crystal & space group & theory & DOS within ~0.4 eV of E$_F$ [states/eV per atom] \\
\hline
ZnInSn & F$\bar{4}$3m, cubic & vdW-DF3-opt2 & 0.453 \\